Computed values

Crystal, Symmetry, System, Theory, Result
tetragonal Ba2SrFeSe6, I4/m, -, r²SCAN+SOC, magnetization M 0.40 μB per atom
tetragonal NaIn3As2Se2, P-4m2, on the lattice of CuIn3As2Se2, LDA, average electron effective mass 0.07 m_0
cubic FePd7, Fm-3m, +0.75% biaxial strain in the (110) plane, r2SCAN, cell volume per atom 14.8 Å3/atom
CuTlSeS, P-4, -, WC, mean density of states in a window of roughly ±0.4 eV centred on EF 0.196 states/eV per atom